DFT results

compound	space group	method	α$_c$ (300 K, r²SCAN) [×10⁻⁶ K⁻¹]
orthorhombic CdAsP	I2$_1$2$_1$2$_1$	r2SCAN, quasi-harmonic to first order	14.2